| Formula | Space group | System | Method | Remark | Result |
|---|---|---|---|---|---|
| Cd2ZnSSe2 | Cmc2_1 | - | evGW0@r2SCAN | - | theoretical band gap 2.2 eV |
| Co3Pt4Cu5 | P3m1 | with the lattice vectors of Co3Ag4Cu5 | PBEsol | - | bulk modulus 187 GPa |
| LaPbO2Br | I4mm | - | SevenNet-l3i5+D3(BJ) (machine-learned potential) | - | lowest q = 0 optical phonon frequency ν_opt (minus sign if imaginary) 62.97 1/cm |
| Gd2Ag2In | P4/mbm | - | LDA+U+SOC | - | D(E) averaged from about 0.2 eV below to about 0.2 eV above E_F 0.702 states/eV per atom; largest atomic spin magnetic moment 6.943 Bohr magnetons; highest atom-resolved orbital moment m_L in absolute value 0.002 Bohr magnetons |
| NaClF6 | R-3m | - | r2SCAN | doubtful | conduction-band effective mass 2.42 m₀ |
| CsRbCa2Bi2 | P4mm | - | PET-OMat-S (machine-learned potential) | - | volume per atom 45 A^3/atom |
| Ba2YZrO6 | C2/m | at 20 GPa | r2SCAN | - | volume per atom 14 A^3/atom |
| Mo3Co4Ni5 | P4/mmm | -2.25% axial strain along [110] at fixed cross-section | WC | - | D(E) averaged from about 0.4 eV below to about 0.4 eV above E_F 1.256 states/eV per atom |